DFT results

Pb on Si's site in 4H-SiC (P63mc) (4H polytype, hexagonal (h) Si site, neutral, 1e20 defects/cm³, averaged over directions) was studied in PBEsol (partly with r2SCAN force constants) + T-matrix and Boltzmann transport (remark: the same calculation in r2SCAN missed its lab check; from a small supercell, whose images affect the defect strongly), where its lattice thermal conductivity κL at 300 K in the mass-only approximation for defect scattering equals 128 W/(m K) and its phonon thermal conductivity at 300 K with defect-induced force-constant changes but no mass difference equals 314 W/(m K).